With r²SCAN+rVV10, we obtain for orthorhombic MgZn5O6 (C222, no. 21) (+3% [001] uniaxial strain, lateral dimensions fixed) a hole mass (harmonic mean over directions) of 0.624 m_e.

Calculations on GeC7 (P-43m) with PBE+D3(BJ) yield a hole mass (harmonic mean over directions) of 0.352 m_e.

Calculations on trigonal GaAl2As3 (P3m1, no. 156) with WC yield a hole mass (harmonic mean over directions) of 0.151 m_e.

With LDA, we obtain for trigonal Cd6SeSTe4 (P3, no. 143) (uniaxial strain ε = -2.4% along [1-100]) (remark: doubtful: the gap is so narrow that the bands may be inverted) a hole mass (harmonic mean over directions) of 0.112 m_e.

Calculations on rhombohedral Ga3AlN4 (R-3m, no. 166) with rVV10 (remark: doubtful) yield a hole mass (harmonic mean over directions) of 0.737 m_e.

Calculations on HfZrS4 (P-3m1) (-1.5% uniaxial strain along [1-100]) with PBE+D3(BJ) yield a hole mass (harmonic mean over directions) of 0.612 m_e, an energy relative to the unstrained cell of 2.300 meV/atom and a uniaxial stress, positive in tension of -2.128 GPa.

Calculations on monoclinic BST50 (Pm, no. 6) (uniaxial strain ε = +1.5% along [010]) with PBE (remark: doubtful: the cells may differ in a second way, such as a distortion that only some of them made, so their differences needn't come from the stated change) yield a hole mass (harmonic mean over directions) of 1.157 m_e.

With WC, we obtain for monoclinic Mg3Cd5O8 (Pm, no. 6) (remark: doubtful: the gap is so narrow that the bands may be inverted) a hole mass (harmonic mean over directions) of 0.390 m_e.